crystal & symmetry & method & remark & density of states within about 0.2 eV of the Fermi level [states/eV per atom] \\
\hline
α-Sn & Fd-3m & WC & doubtful & 0.068 \\